According to PET-MAD-S 1.6 (machine-learned potential), InAlB₂N₄ (R3m) has a volume of 9.3 Å³/atom. According to DFT-PBEsol, BaPbZr₂O₆ (Cm) (-0.75% biaxial strain in the (100) plane) (remark: doubtful) has a hole mass (harmonic mean over directions) of 1.620 m_e. According to rigid-ion Morse (force field), SnGeO4 (P21/c) (+1.5% biaxial strain in the (100) plane, other dimensions held) has an energy relative to the unstrained cell of 7.938 meV/atom and a mean in-plane stress, positive in tension of 7.677 GPa. According to r²SCAN+rVV10, wurtzite indium(III) nitride (P6₃mc) (remark: doubtful: the gap is so narrow that the bands may be crossed or inverted) has a computed band gap of 0.05 eV. In the lab, it shows a band gap of 0.7 eV (approximate). According to MACE-MPA-0+D3(BJ) (machine-learned potential), Lu₂GaScO₆ (P6̄m2) has a bulk modulus of 166 GPa. According to DFT-r2SCAN, Ti₂HfMoSi₄ (Pmm2) has a lattice constant a of 3.562 Å, a lattice constant b of 7.403 Å, a lattice constant c of 4.697 Å, a density of 6.469 g/cm³ and a mean distance to the nearest neighbour of 2.566 Å. According to GFN1-xTB (tight binding), Ge₇Si₃ (R3m) has a lowest optical phonon at the zone centre (negative if imaginary) of 42.90 cm⁻¹. At the DFT-HSE06 level, Cd₃ZnTe₂Se₂ (Pm) (-1.5% biaxial strain in the (001) plane) shows a computed band gap of 1.36 eV. At the GW (G0W0@PBE) level, B₃P₂As (I4̄m2) (-0.5% uniaxial strain along [100]) shows a computed band gap of 1.76 eV. At the rev-vdW-DF2 level, InScAsCl (R3m) (at 8 GPa) shows a computed smallest direct gap of 0.998 eV. According to PET-OMat-S (machine-learned potential), Ga5AlAs6 (Cm) has a formation energy of -0.35 eV/atom. At the DFT-PBEsol level, ScGa2Y3N6 (Cm) (on the lattice of ScGa2In3N6) shows a mean distance to the nearest neighbour of 2.011 Å and a mean distance from the Y site to its 4 nearest neighbours of 2.184 Å. According to rev-vdW-DF2, ω-niobium metal (remark: doubtful: the average over energy may be far from the value at the Fermi level itself, and can even change the other way) has a density of states within about 0.2 eV of the Fermi level of 0.959 states/eV per atom. At the MACE-MPA-0 (machine-learned potential) level, SrCaTi₂O₆ (I4̄2m) shows a lowest optical phonon at the zone centre (negative if imaginary) of -113.5 cm⁻¹. At the DFT-PBE level, Mn₂FeCo (Pmm2) (+1% uniaxial strain along [001]) (remark: doubtful) shows a lattice constant a of 2.461 Å, a lattice constant b of 3.917 Å, a lattice constant c of 4.346 Å, a density of 8.905 g/cm³, a mean distance to the nearest neighbour of 2.421 Å and a shortest distance from Mn to its first shell of neighbours of 2.419 Å. According to AM05, BaPbTi₂O₆ (Pmm2) (-1.5% biaxial strain in the (100) plane) (remark: doubtful: it relaxed to a cell whose proportions differ from the given one's by over 8%) has an electron effective mass of 0.68 m_e.